First-principles data

1. La2PdZn3Al4 in P-4m2: DFT (r2SCAN) (remark: metallic, and in good metals electrons carry most of the heat) B/G ratio 1.85, longitudinal sound velocity 4.98 km s⁻¹, speed of sound (transverse waves) 2.79 km s⁻¹, average elastic wave velocity v_m 3.11 km s⁻¹, Debye temperature θ_D 341 K, minimum lattice thermal conductivity 0.80 W m⁻¹ K⁻¹
2. Cu2MgMn3O8 in P4332: r2SCAN+U B/G ratio 2.50, longitudinal sound velocity 7.05 km s⁻¹, speed of sound (transverse waves) 3.60 km s⁻¹, average elastic wave velocity v_m 4.03 km s⁻¹, Debye temperature θ_D 554 K, minimum lattice thermal conductivity 1.7 W m⁻¹ K⁻¹
3. PdPt3Sb8 in R-3: DFT (r2SCAN) (remark: metallic, and in good metals electrons carry most of the heat) B/G ratio 1.85, longitudinal sound velocity 4.37 km s⁻¹, speed of sound (transverse waves) 2.45 km s⁻¹, average elastic wave velocity v_m 2.72 km s⁻¹, Debye temperature θ_D 285 K, minimum lattice thermal conductivity 0.64 W m⁻¹ K⁻¹
4. NiPtCu in Imm2: DFT (r2SCAN) (remark: metallic, and in good metals electrons carry most of the heat) B/G ratio 2.79, longitudinal sound velocity 4.57 km s⁻¹, speed of sound (transverse waves) 2.25 km s⁻¹, average elastic wave velocity v_m 2.53 km s⁻¹, Debye temperature θ_D 322 K, minimum lattice thermal conductivity 0.93 W m⁻¹ K⁻¹
5. BaSrAl in I4mm: DFT (r2SCAN) (remark: metallic, and in good metals electrons carry most of the heat) B/G ratio 1.52, longitudinal sound velocity 3.10 km s⁻¹, speed of sound (transverse waves) 1.83 km s⁻¹, average elastic wave velocity v_m 2.03 km s⁻¹, Debye temperature θ_D 174 K, minimum lattice thermal conductivity 0.31 W m⁻¹ K⁻¹
6. V2CrGe in P4_2/mmc: DFT (r2SCAN) (remark: metallic, and in good metals electrons carry most of the heat) B/G ratio 1.44, longitudinal sound velocity 6.49 km s⁻¹, speed of sound (transverse waves) 3.89 km s⁻¹, average elastic wave velocity v_m 4.30 km s⁻¹, Debye temperature θ_D 546 K, minimum lattice thermal conductivity 1.4 W m⁻¹ K⁻¹
7. CeO(SeO4) in C2/c: DFT (r2SCAN) B/G ratio 1.38, longitudinal sound velocity 3.69 km s⁻¹, speed of sound (transverse waves) 2.24 km s⁻¹, average elastic wave velocity v_m 2.48 km s⁻¹, Debye temperature θ_D 285 K, minimum lattice thermal conductivity 0.68 W m⁻¹ K⁻¹
8. Ba5Mg4In in P4/mmm: DFT (r2SCAN) (remark: metallic, and in good metals electrons carry most of the heat) B/G ratio 1.56, longitudinal sound velocity 3.04 km s⁻¹, speed of sound (transverse waves) 1.79 km s⁻¹, average elastic wave velocity v_m 1.98 km s⁻¹, Debye temperature θ_D 170 K, minimum lattice thermal conductivity 0.31 W m⁻¹ K⁻¹